{"compound": "reaction Cu(CH3C(O)CHC(CH2)O)(acac)* → Cu(acac)* + CH3C(O)CHC(CH2)O* on Al/Cu-terminated η2-CuAl(001) (axes b < c < a)", "system": "acac: acetylacetonate", "method": "r²SCAN+rVV10//rev-vdW-DF2", "remark": "the same calculation in rev-vdW-DF2 missed its lab check", "activation barrier from the adsorbed reactant [eV]": 1.41}
{"compound": "dissociation of adsorbed SiH2I2 into adsorbed SiH2I and I on F-covered, Si-terminated tetragonal MoSi2(112) (14.5 F nm⁻²)", "system": "A = 1.24 nm²", "method": "rev-vdW-DF2", "remark": "this method missed its lab check on clean surfaces' barriers; the surface itself rearranges; an adsorbed state may be short-lived; the layer has a lower arrangement that the search missed; the layer rearranges into a higher form than its reference, and a lower one may exist; may include a further rebuilding of the surface; only an estimate, as no saddle converged", "activation barrier from the adsorbed reactant [eV]": 4.65}
{"compound": "reaction NiCp(NO)* → Ni(cyclo[CCHCHCHCH])(NO)* + H* on Al/Ni-terminated NiAl(110) precovered with 2.1 CH3CH(CH2)CH3 per nm²", "system": "A = 0.94 nm²", "method": "RPBE//rev-vdW-DF2", "activation barrier from the adsorbed reactant [eV]": 1.84, "energy of the transition state relative to the gas-phase reactant [eV]": 1.59, "energy of the transition state less that on the clean surface, both relative to the gas [eV]": 0.28}
{"compound": "the reaction Ru(C6H6)(chd)* → Ru(cyclo[CH2CHCHCHCHCH])(C6H6)* + H* on Al-terminated RuAl(100) precovered with 4.3 C2H5 per nm²", "system": "1.61 nm² cell, chd: 1,3-cyclohexadiene", "method": "RPBE//rev-vdW-DF2", "remark": "the reactant is unbound in this method, so this means little", "activation barrier from the adsorbed reactant [eV]": 1.41}